{"formula": "hydroxylated α-cristobalite SiO₂(101) (4.9 single silanols/nm²)", "case": "HfCl4 adsorbed, in-plane cell area 1.63 nm², pressure of the gas 10 Pa", "xc": "transition-state theory on HSE06-D3(BJ)//r2SCAN+rVV10", "remark": "not checked against measurements", "log10 of the fractional coverage of physisorbed or chemisorbed intact molecules in equilibrium with the gas at 250 °C, not counting reactions": -2.9}